With r²SCAN+rVV10, we obtain for a free-standing (110) film of 2 cation layers cut from α-PbO2-type (Pbcn) GeO2 (indexed on a 4.3 × 5.3 × 4.8 Å cell, bare) (remark: this method missed its lab check) a cation interlayer relaxation Δd_1,2 vs. bulk (counted from the surface inward, top and bottom averaged) of -2.2 %.